First-principles data

| formula | symmetry | method | result | measured |
|---|---|---|---|---|
| SnN₂F₄ | P-1 | r²SCAN+rVV10 shifted to the HSE06 gap | RI at 589 nm (16° from the c axis) 1.40; 589 nm refractive index along an indicatrix axis inclined at 20° to a 1.43; RI at 589 nm (vibration direction 23° from b) 1.53 | - |
| FrK₂CrO₄ | I-42m | r²SCAN+U shifted to the HSE06 gap | index of refraction at 589 nm for light polarized perpendicular to the c-axis 1.79; refractive index along the c axis at 589 nm 1.77 | - |
| CaTaWO₆ | P4₂nm | r²SCAN+U shifted to the HSE06 gap | index of refraction at 589 nm for light polarized perpendicular to the c-axis 2.40; refractive index along the c axis at 589 nm 2.21 | - |
| LaV₃O₉ | P2₁/m | r²SCAN shifted to the HSE06 gap | refractive index (589 nm, nearly ⊥ ab plane) 2.13; refractive index at 589 nm for light polarized along b 2.15; 589 nm refractive index along an indicatrix axis inclined at 3° to a 2.28 | - |
| AgScV₂O₇ | C2 | r²SCAN shifted to the HSE06 gap | 589 nm refractive index along an indicatrix axis inclined at 20° to a 2.11; refractive index at 589 nm for light polarized along b 2.20; RI at 589 nm (34° from the c axis) 2.31 | - |
| Tl₂Se₂O₅ | P1 | r²SCAN shifted to the HSE06 gap | 589 nm refractive index along an indicatrix axis inclined at 21° to a 1.95; RI at 589 nm (51° from the c axis) 1.98; RI at 589 nm (vibration direction 34° from b) 2.07 | - |
| C₂₄H₃₄O₁₄ | P-1 | r²SCAN+rVV10 shifted to the HSE06 gap | 589 nm refractive index along an indicatrix axis inclined at 18° to a 1.53; RI at 589 nm (43° from the c axis) 1.70; RI at 589 nm (vibration direction 42° from b) 1.72 | - |
| Ba₂GaAlTe₅ | Cmc2₁ | r²SCAN+rVV10 shifted to the HSE06 gap | refractive index along the a axis at 589 nm 3.22; refractive index at 589 nm for light polarized along b 3.04; refractive index along the c axis at 589 nm 3.32 | - |
| Ba₂InGaS₅ | Cmc2₁ | r²SCAN+rVV10 shifted to the HSE06 gap | refractive index along the a axis at 589 nm 2.49; refractive index at 589 nm for light polarized along b 2.41; refractive index along the c axis at 589 nm 2.44 | - |
| SrCaGa4O8 | Imm2 | r²SCAN shifted to the HSE06 gap | refractive index along the a axis at 589 nm 1.76; refractive index at 589 nm for light polarized along b 1.80; refractive index along the c axis at 589 nm 1.80 | - |
| LaP₅O₁₄ (lanthanum pentaphosphate) | P2₁/c | r²SCAN shifted to the HSE06 gap | RI at 589 nm (36° from the c axis) 1.60; 589 nm refractive index along an indicatrix axis inclined at 36° to a 1.60; refractive index at 589 nm for light polarized along b 1.62 | - |
| Li₂TeS₃ | P2₁/c | r²SCAN shifted to the HSE06 gap | RI at 589 nm (17° from the c axis) 2.79; refractive index at 589 nm for light polarized along b 3.04; 589 nm refractive index along an indicatrix axis inclined at 19° to a 3.64 | - |
| LiCrSnF6 | P312 | r²SCAN+U shifted to the HSE06 gap | index of refraction at 589 nm for light polarized perpendicular to the c-axis 1.70; refractive index along the c axis at 589 nm 1.71 | - |
| Rb₂In₂As₂O₇ | P-3m1 | r²SCAN shifted to the HSE06 gap | index of refraction at 589 nm for light polarized perpendicular to the c-axis 1.73; refractive index along the c axis at 589 nm 1.69 | - |
| In(TeO3)Cl | P21/c | r²SCAN+rVV10 shifted to the HSE06 gap | refractive index along a* (λ = 589 nm) 2.01; refractive index at 589 nm for light polarized along b 2.01; refractive index along the c axis at 589 nm 2.18 | - |
| LiTl₂TiCl₆ | C2/m | r²SCAN+U+rVV10 shifted to the HSE06 gap | RI at 589 nm (35° from the c axis) 2.00; refractive index at 589 nm for light polarized along b 2.02; 589 nm refractive index along an indicatrix axis inclined at 37° to a 2.03 | - |
| Na2BiSnBr8 | P2/m | r²SCAN+rVV10 shifted to the HSE06 gap | RI at 589 nm (39° from the c axis) 1.89; refractive index at 589 nm for light polarized along b 2.25; 589 nm refractive index along an indicatrix axis inclined at 36° to a 2.32 | - |
| Zn2TiO4 | C2 | r²SCAN shifted to the HSE06 gap | 589 nm refractive index along an indicatrix axis inclined at 30° to a 2.15; refractive index at 589 nm for light polarized along b 2.17; RI at 589 nm (30° from the c axis) 2.18 | Zn2TiO4 (Fd-3m): refractive index = 2.17 (at 589 nm) |
| BaAl₄O₇ | Pnma | r²SCAN shifted to the HSE06 gap | refractive index along the a axis at 589 nm 1.66; refractive index at 589 nm for light polarized along b 1.65; refractive index along the c axis at 589 nm 1.65 | - |
| CrNbF6 | I4/mmm | r²SCAN+U shifted to the HSE06 gap | index of refraction at 589 nm for light polarized perpendicular to the c-axis 1.51; refractive index along the c axis at 589 nm 1.55 | - |
| Pr3CCl5 | C2/c | r²SCAN+rVV10 shifted to the HSE06 gap | 589 nm refractive index along an indicatrix axis inclined at 34° to a 2.20; refractive index at 589 nm for light polarized along b 2.30; RI at 589 nm (27° from the c axis) 2.33 | - |
| CeMnCl6 | C2/m | r²SCAN+U+rVV10 shifted to the HSE06 gap | refractive index at 589 nm for light polarized along b 2.02; 589 nm refractive index along an indicatrix axis inclined at 36° to a 2.30; RI at 589 nm (53° from the c axis) 2.92 | - |
| KCaNiCl₆ | C2 | r²SCAN+U+rVV10 shifted to the HSE06 gap | 589 nm refractive index along an indicatrix axis inclined at 15° to a 1.58; refractive index at 589 nm for light polarized along b 1.59; RI at 589 nm (12° from the c axis) 1.76 | - |
| MnSn₂F₆ | P-3m1 | r²SCAN+U+rVV10 shifted to the HSE06 gap | index of refraction at 589 nm for light polarized perpendicular to the c-axis 1.88; refractive index along the c axis at 589 nm 1.75 | - |